First-principles data

* 2H-MoTe2 (space group P63/mmc) doped with 1.6×10²¹ cm⁻³ rhenium occupying 12.5% of the molybdenum sites, bulk layered crystal, periodic neutral dopants, undoped r2SCAN+rVV10 lattice, site symmetry mm2, no SOC: LAK on r²SCAN+rVV10 geometries (remark: not checked against measurements; another form is close in energy, and other methods may prefer it; other states lie between the host-like edges) theoretical eigenvalue gap between occupied and empty bands of the doped system on the k-mesh used 0.346 eV